Simulation summary

Within GGA-PBEsol, the CsCl-type NiAl Σ3 (111)[1-10] symmetric tilt boundary with Co replacing Al (solute coverage of 7.04 nm⁻²) is found to have a μ(Co solute) of 1.39 Bohr magnetons.